DFT results

## NaCl
optB88-vdW results
TO(Γ) frequency: 175 cm⁻¹
expt.: zone-centre TO phonon = 165 cm⁻¹ (table mostly at 300 K)

## xenotime YPO4
r2SCAN meta-GGA results
remark: the highest polar mode's
TO(Γ) frequency: 1055 cm⁻¹

## Cs2AgBiBr6 [Fm-3m]
r2SCANh results
remark: the highest polar mode's
TO(Γ) frequency: 137 cm⁻¹

## TlCl [Pm-3m]
HSE06+D3 results
remark: D3 may have made this false
TO(Γ) frequency: 55.7 cm⁻¹
expt.: zone-centre TO phonon = 63 cm⁻¹ (infrared reflectivity oscillator fit)

## cubic EuF2
optB86b-vdW results
TO(Γ) frequency: 175 cm⁻¹
expt.: zone-centre TO phonon = 194 cm⁻¹ (fluorite, infrared-active F1u mode)

## perovskite KCoF3 [Pm-3m, cubic]
MS2 results
remark: the highest polar mode's
TO(Γ) frequency: 430 cm⁻¹

## CsCl-type CsBr
HSEsol results
TO(Γ) frequency: 69.8 cm⁻¹
expt.: zone-centre TO phonon = 74 cm⁻¹ (infrared absorption maximum)

## pyrophanite (MnTiO3)
HSE06+D3 results
remark: D3 may have made this false; the highest polar mode's
TO(Γ) frequency: 711 cm⁻¹

## Na2Ti3O7 [P21/m]
RPBE results
remark: the highest polar mode's
TO(Γ) frequency: 853 cm⁻¹

## 3C-SiC [F-43m]
r2SCAN meta-GGA results
TO(Γ) frequency: 799 cm⁻¹
expt.: zone-centre TO phonon = 796 cm⁻¹ (3C, bulk value)

## SrFe12O19 [P63/mmc]
r2SCAN meta-GGA results
remark: the highest polar mode's
TO(Γ) frequency: 665 cm⁻¹

## CsCl-type TlBr [Pm-3m, cubic]
optB88-vdW results
TO(Γ) frequency: 41.3 cm⁻¹
expt.: zone-centre TO phonon = 43 cm⁻¹ (table mostly at 300 K)

## calcite-type FeBO3 [R-3c]
HSE06 hybrid DFT results
remark: the highest polar mode's
TO(Γ) frequency: 1229 cm⁻¹

## zircon-type ScPO4 [I41/amd, tetragonal]
B3LYP results
remark: the highest polar mode's
TO(Γ) frequency: 1061 cm⁻¹

## CaWO4 [I41/a, tetragonal]
r2SCAN+D3 results
remark: the highest polar mode's
TO(Γ) frequency: 797 cm⁻¹

## 2H-WSe2
PBE0 results
remark: the highest polar mode's
TO(Γ) frequency: 320 cm⁻¹

## KCl
MS2 results
TO(Γ) frequency: 141 cm⁻¹
expt.: zone-centre TO phonon = 143 cm⁻¹ (NaCl structure, 298 K, IR reflectivity analysis)

## C [Fd-3m]
revPBE results
TO(Γ) frequency: 1281 cm⁻¹
zone-centre longitudinal optic mode frequency: 1281 cm⁻¹
expt.: zone-centre TO phonon = 1332 cm⁻¹ (diamond, first-order Raman shift), zone-centre LO phonon = 1330 cm⁻¹ (diamond)

## Ag2WO4 [Pnn2, orthorhombic]
r2SCANh results
remark: the highest polar mode's
TO(Γ) frequency: 912 cm⁻¹

## rock-salt LiBr [Fm-3m, cubic]
DFT (PBE) results
TO(Γ) frequency: 141 cm⁻¹
expt.: zone-centre TO phonon = 170.9 cm⁻¹ (300 K)

## PbF2 [Fm-3m]
r2SCAN+D3 results
TO(Γ) frequency: 111 cm⁻¹
expt.: zone-centre TO phonon = 102 cm⁻¹ (fluorite, infrared-active F1u mode)

## NaNO2 [Imm2, orthorhombic]
r2SCAN meta-GGA results
remark: the highest polar mode's
TO(Γ) frequency: 1367 cm⁻¹

## tiemannite (HgSe)
PET-MAD, harmonic, on a structure that the potential relaxed and DFT didn't results
TO(Γ) frequency: 111 cm⁻¹
expt.: zone-centre TO phonon = 130 cm⁻¹

## zinc-blende CuI
r2SCAN+rVV10 results
TO(Γ) frequency: 138 cm⁻¹
expt.: zone-centre TO phonon = 16.5 meV, or 133 cm⁻¹

## CsCl-type CsI [Pm-3m, cubic]
vdW-DF2 results
TO(Γ) frequency: 56.9 cm⁻¹
expt.: zone-centre TO phonon = 62.5 cm⁻¹ (infrared optical spectra)

## ZnCo2O4 [Fd-3m, cubic]
DFT (PBEsol) results
remark: the highest polar mode's
TO(Γ) frequency: 637 cm⁻¹

## fluorite-type SrCl2 [Fm-3m]
r2SCAN+D4 results
TO(Γ) frequency: 144 cm⁻¹
expt.: zone-centre TO phonon = 147 cm⁻¹ (fluorite)

## B1 CdO
optB88-vdW results
TO(Γ) frequency: 247 cm⁻¹
expt.: zone-centre TO phonon = 270 cm⁻¹ (cubic)

## CrBr3 [R-3, rhombohedral]
r2SCAN+D4 results
remark: the highest polar mode's
TO(Γ) frequency: 304 cm⁻¹

## spinel ZnCr2S4 [Fd-3m]
RPBE results
remark: the highest polar mode's
TO(Γ) frequency: 346 cm⁻¹

## cubic Cu3N
HSEsol results
remark: the highest polar mode's
TO(Γ) frequency: 692 cm⁻¹

## tetragonal BiOCl [P4/nmm]
r2SCAN0 results
remark: the highest polar mode's
TO(Γ) frequency: 513 cm⁻¹